{"compound": "amorphous InGaZnO4", "system": "In atom (bonded to 5 O at 2.08 to 2.27 Å), defect-free, quenched sample 3", "method": "HSE06 on r2SCAN geometries", "remark": "such values missed their lab check, which had only other elements; a learned potential made the glass", "quadrupole coupling C_Q of ¹¹⁵In [MHz]": -173}